Calculated properties

Compound & Symmetry & Case & Method & Remark & Result & experiment \\
\hline
HfPdNi2Ge2 & P4mm & +1% biaxial strain in the (001) plane & GGA-PBEsol & - & energy difference ΔE with respect to the unstrained lattice 0.982 meV/atom; mean in-plane stress σ$_∥$ (positive = tensile) 1.253 GPa & - \\
orthorhombic Si$_2$GeSn & Fmm2 & under uniaxial strain of +0.5% in the [001] direction & r²SCAN & - & volume per atom 25.4 Å3/atom & - \\
orthorhombic Cu$_3$TaS$_2$Te$_2$ & Cmm2 & +3% axial strain along [010] at fixed cross-section & r²SCAN & - & static relative permittivity 7.3 & - \\
hexagonal AgCuCo$_2$O$_4$ & P$\bar{6}$m2 & - & AM05+SOC & doubtful: the gap is so narrow that the bands may be inverted & harmonic mean of the directional hole effective masses 3.784 mₑ & - \\
tetragonal Rh$_2$PdSb & I4/mmm & - & GGA-PBEsol & without LO-TO splitting & highest-frequency Γ mode without LO–TO splitting 222 1/cm & - \\
rhombohedral ScInN$_2$ & R3m & - & rSCAN & - & electron effective mass 0.22 mₑ & - \\
hexagonal SrAg$_5$ & P6/mmm & +3% isotropic strain within the (11$\bar{2}$0) plane & LDA & without LO-TO splitting & highest-frequency Γ mode without LO–TO splitting 233 1/cm & - \\
rhombohedral MoV$_2$C$_2$ & R$\bar{3}$m & - & TPSS & - & volume per atom 10.7 Å3/atom & - \\
tetragonal BeCdGe$_2$As$_4$ & I$\bar{4}$ & - & GGA-PBEsol & - & bulk modulus B 67 GPa & - \\
NiAs-type AuSn & - & under uniaxial strain of +1% in the [0001] direction & HSE06 & - & lowest zone-center optical phonon frequency (negative if imaginary) 52.80 1/cm & - \\
Zr4TaAl & Amm2 & - & GGA-PBEsol & - & volume per atom 20.2 Å3/atom & - \\
monoclinic ScBiO$_4$ & P2/c & - & r²SCAN & - & static relative permittivity 17.7 & - \\
Lu2Sc2S4BrCl3 & Fmm2 & - & rVV10 & - & bulk modulus B 32 GPa & - \\
monoclinic As$_3$PTe$_6$ & Pm & - & BEEF-vdW & - & lowest zone-center optical phonon frequency (negative if imaginary) 36.22 1/cm & - \\
cubic NaCdP & F$\bar{4}$3m & - & LDA (VWN) & - & calculated VBM–CBM gap 0.00 eV & - \\
osbornite (titanium(III) nitride) & - & - & r²SCAN & - & E$_f$ -1.98 eV/atom & formation enthalpy = -80.5 kcal/mol (face-centred cubic) \\
triclinic Pt$_{10}$SiGe & P$\bar{1}$ & - & GGA-PBEsol & doubtful: it relaxed to a cell whose proportions differ from the given one's by over 8% & E$_f$ -0.22 eV/atom & - \\
cubic CoMn$_7$ & Fm$\bar{3}$m & using the CoNi$_7$ cell parameters & GGA-PBEsol & - & magnetic moment 0.07 Bohr magnetons per atom & - \\
orthorhombic La$_3$YSb$_4$ & Cmmm & - & vdW-DF2 & - & DOS within ~0.2 eV of E$_F$ 0.085 states/eV per atom & - \\
orthorhombic Au$_2$SnSSe$_2$ & Cmc2$_1$ & - & r²SCAN & without LO-TO splitting & highest-frequency Γ mode without LO–TO splitting 343 1/cm & - \\
orthorhombic YSc$_2$GaN$_4$ & Cmmm & -2.4% (001) biaxial strain, out-of-plane dimension fixed & GGA-PBEsol & without LO-TO splitting & highest-frequency Γ mode without LO–TO splitting 647 1/cm & - \\
NiPbO3 & R-3 & - & HSE06 & doubtful: it relaxed to a cell whose proportions differ from the given one's by over 8% & volume per atom 16.7 Å3/atom & - \\
CdI2-type platinic oxide & - & - & HSE06+D3 & - & volumetric mass density 10.72 g/cm³; average nearest-neighbor distance 2.014 Å; unit-cell edge length a 3.099 Å; c-axis lattice parameter 4.231 Å; mean distance between the platinum site and the 6 closest atoms 2.014 Å & density = 10.2 g/cm³, a = 3.08, c = 4.19 Å (hexagonal) \\
monoclinic Mn$_3$ZnS$_2$Te$_2$ & Pm & +2.4% shear deformation between [001] and [010] & HLE16 & - & maximum site-projected spin moment 4.574 μB & - \\